SiMe2(NMe2)2 adsorbed on chlorinated rutile TiO2(110), with 2.6 terminal Cl and 2.6 bridging Cl per nm², molecularly adsorbed at 0.87 per nm²
functional: r²SCAN+rVV10
remark: the gap nearly closes, so it's sensitive to the cell and method
deformation energy of the surface: 0.14 eV
deformation energy of the adsorbate: 0.07 eV
interaction energy of the deformed adsorbate and surface: -1.19 eV
nonlocal dispersion term of the adsorption energy: -0.57 eV

H2 adsorbed on amorphous HfO2 with 6.7 F per nm², coverage 0.84 per nm², intact
functional: r²SCAN+rVV10
remark: one small patch, and a learned potential made the glass; the surface is metastable, as it has a lower form
deformation energy of the surface: 0.02 eV
deformation energy of the adsorbate: 0.00 eV
interaction energy of the deformed adsorbate and surface: -0.23 eV
nonlocal dispersion term of the adsorption energy: -0.05 eV
zero-point energy change on adsorption: 0.11 eV
highest harmonic wavenumber of the adsorbate: 4303 cm-1

ZrCp(NMe2)3 adsorbed on bare TiN(111), ending in Ti, molecularly adsorbed at 0.68 per nm²
functional: r²SCAN+rVV10
remark: the slab's magnetism is unchecked; the slab's magnetism is probably much exaggerated; at best metastable, as a reacted form is lower in r2SCAN+rVV10
deformation energy of the surface: 0.16 eV
deformation energy of the adsorbate: 2.28 eV
interaction energy of the deformed adsorbate and surface: -5.88 eV
nonlocal dispersion term of the adsorption energy: -1.26 eV

PH3 adsorbed on 4H-SiC(000-1), with one H on each top C atom, coverage 1.02 per nm², intact
functional: r²SCAN+rVV10
deformation energy of the surface: 0.00 eV
deformation energy of the adsorbate: 0.00 eV
interaction energy of the deformed adsorbate and surface: -0.15 eV
nonlocal dispersion term of the adsorption energy: -0.11 eV
zero-point energy change on adsorption: 0.02 eV
highest harmonic wavenumber of the adsorbate: 2399 cm-1

GaEt3 adsorbed on bare AlN(10-10), coverage 1.08 per nm², intact
functional: r²SCAN+rVV10
remark: at best metastable, as a reacted form is lower in r2SCAN+rVV10
deformation energy of the surface: 0.50 eV
deformation energy of the adsorbate: 1.81 eV
interaction energy of the deformed adsorbate and surface: -5.07 eV
nonlocal dispersion term of the adsorption energy: -0.69 eV

Pt(MeCp)Me3 adsorbed on hydroxylated wurtzite ZnO(0001), with 5.6 bridging OH per nm², coverage 0.92 per nm², intact
functional: r²SCAN+rVV10
remark: partly dissociated, with a bond stretched by over 18%; the slab has an unscreened polarization field; a bond of the surface opens
deformation energy of the surface: 1.75 eV
deformation energy of the adsorbate: 2.31 eV
interaction energy of the deformed adsorbate and surface: -5.54 eV
nonlocal dispersion term of the adsorption energy: -0.74 eV

CF4 adsorbed on Cl-terminated Si(111), with one Cl on each top Si atom, molecularly adsorbed at 0.87 per nm²
functional: r²SCAN+rVV10
deformation energy of the surface: 0.00 eV
deformation energy of the adsorbate: 0.00 eV
interaction energy of the deformed adsorbate and surface: -0.16 eV
nonlocal dispersion term of the adsorption energy: -0.11 eV
zero-point energy change on adsorption: 0.01 eV
highest harmonic wavenumber of the adsorbate: 1240 cm-1

MeOH adsorbed on amorphous Si3N4 with 4.3 F and 4.3 NH per nm², coverage 0.86 per nm², intact
functional: r²SCAN+rVV10
remark: one small patch, and a learned potential made the glass; the surface is metastable, as it has a lower form
deformation energy of the surface: 0.57 eV
deformation energy of the adsorbate: 0.05 eV
interaction energy of the deformed adsorbate and surface: -1.33 eV
nonlocal dispersion term of the adsorption energy: -0.18 eV
zero-point energy change on adsorption: 0.09 eV
highest harmonic wavenumber of the adsorbate: 3191 cm-1

Pt(MeCp)Me3 adsorbed on bare hexagonal La2O3(0001), coverage 0.83 per nm², intact
functional: r²SCAN+rVV10
deformation energy of the surface: 0.22 eV
deformation energy of the adsorbate: 0.05 eV
interaction energy of the deformed adsorbate and surface: -1.08 eV
nonlocal dispersion term of the adsorption energy: -0.51 eV